Simulation summary

Calculations on HgGa<sub>7</sub>As<sub>8</sub> (P-4m2) (dopants on mutually distant sites) with PBE (remark: doubtful) yield an energy change ΔE on forming the pair from isolated defects of 0.157 eV.
Calculations on Re<sub>2</sub>Sn<sub>2</sub>AsS<sub>7</sub> (P3m1) (near configuration) with LDA (remark: doubtful: it includes the strain energy of another functional's geometry) yield an energy change ΔE on forming the pair from isolated defects of 0.245 eV.
With PBE, we obtain for CdPd7Si4 (Cm) (middle pair) (remark: doubtful: it includes the strain energy of another functional's geometry) an energy change ΔE on forming the pair from isolated defects of -0.843 eV.
Calculations on Ag<sub>8</sub>Br<sub>2</sub>SI<sub>5</sub> (Cm) (near configuration) with PBE (remark: doubtful: it includes the strain energy of another functional's geometry) yield an energy change ΔE on forming the pair from isolated defects of -0.073 eV.
With LDA, we obtain for ordered Ga<sub>3</sub>Al<sub>6</sub>P<sub>1.5</sub>As<sub>6.5</sub>Si (P31m) (intermediate pair configuration) an energy change ΔE on forming the pair from isolated defects of -0.138 eV.
With PBE, we obtain for Ge<sub>4</sub>CoSi<sub>11</sub> (Cm) (dopants on mutually distant sites) (remark: doubtful: it includes the strain energy of another functional's geometry) an energy change ΔE on forming the pair from isolated defects of -0.277 eV.
With AM05, we obtain for Sn<sub>6</sub>Hf<sub>2</sub>PS<sub>15</sub> (Cm) (dopants on mutually distant sites) (remark: doubtful: it includes the strain energy of another functional's geometry) an energy change ΔE on forming the pair from isolated defects of 0.248 eV.
Calculations on Sr<sub>8</sub>H<sub>8</sub>Br<sub>7</sub>Cl (P4mm) (dopants on mutually distant sites) with r2SCAN yield an energy change ΔE on forming the pair from isolated defects of -0.007 eV.
Calculations on Ga<sub>9</sub>In<sub>2</sub>GeAs<sub>12</sub> (Cm) (near configuration) with PBEsol yield an energy change ΔE on forming the pair from isolated defects of 0.071 eV.
Calculations on Si<sub>6</sub>CN<sub>7</sub> (Pm) (near configuration) with r2SCAN (remark: doubtful: it includes the strain energy of another functional's geometry) yield an energy change ΔE on forming the pair from isolated defects of -0.090 eV.
With PBE+rVV10L+U, we obtain for WMoHO<sub>5</sub> (Imm2) (dopants on mutually distant sites) (remark: doubtful: it includes the strain energy of another functional's geometry) an energy change ΔE on forming the pair from isolated defects of -0.178 eV.
With revPBE, we obtain for Mo<sub>2</sub>Zr<sub>2</sub>S<sub>7</sub>Br (Cm) (dopants on mutually distant sites) (remark: doubtful: it includes the strain energy of another functional's geometry) an energy change ΔE on forming the pair from isolated defects of 1.160 eV.
With GFN1-xTB (tight binding), we obtain for W<sub>4</sub>PS<sub>5</sub>Se<sub>2</sub> (Cm) (intermediate pair configuration) an energy change ΔE on forming the pair from isolated defects of -0.293 eV.
Calculations on GaSi<sub>5</sub>N<sub>8</sub> (Pm) (near configuration) with PET-OMat-S (machine-learned potential) yield an energy change ΔE on forming the pair from isolated defects of 1.322 eV.
Calculations on Ru7Au (C2/c) (middle pair) with GFN1-xTB (tight binding) yield an energy change ΔE on forming the pair from isolated defects of 0.064 eV.
Calculations on Si6ON7 (Pm) (far pair) with r2SCAN (remark: doubtful: it includes the strain energy of another functional's geometry) yield an energy change ΔE on forming the pair from isolated defects of -1.756 eV.
Calculations on Sc9Al9S2N16 (Cm) (middle pair) with PBE yield an energy change ΔE on forming the pair from isolated defects of -1.571 eV.
With LDA, we obtain for Sn<sub>9</sub>Se<sub>16</sub>Cl<sub>2</sub> (R3m) (dopants on mutually distant sites) (remark: doubtful: it includes the strain energy of another functional's geometry) an energy change ΔE on forming the pair from isolated defects of -0.030 eV.
Calculations on Fe<sub>7</sub>Zn (Im-3m) (dopants on mutually distant sites) with AM05 (remark: doubtful: it includes the strain energy of another functional's geometry) yield an energy change ΔE on forming the pair from isolated defects of -0.211 eV.
Calculations on Ge<sub>3</sub>Si<sub>12</sub>P (P1) (near configuration) with r2SCAN (remark: doubtful) yield an energy change ΔE on forming the pair from isolated defects of 0.489 eV.
Calculations on Mg<sub>7</sub>Ge<sub>7</sub>C<sub>2</sub>N<sub>12</sub> (R-3) (dopants on mutually distant sites) with PET-OMat-S (machine-learned potential) yield an energy change ΔE on forming the pair from isolated defects of 0.307 eV.
With PBE+D3(BJ), we obtain for Pt<sub>2</sub>Ta<sub>2</sub>S<sub>5</sub>ClSe<sub>2</sub> (Cm) (near configuration) (remark: doubtful: the reference from which the result counts may be unsound) an energy change ΔE on forming the pair from isolated defects of -1.104 eV.
With PBEsol, we obtain for ZnLi<sub>7</sub>Si<sub>4</sub> (R3m) (near configuration) (remark: doubtful) an energy change ΔE on forming the pair from isolated defects of -0.026 eV.
With LDA, we obtain for Zr3Ti10Mo2N15 (P1) (close pair) (remark: doubtful: it includes the strain energy of another functional's geometry) an energy change ΔE on forming the pair from isolated defects of 0.112 eV.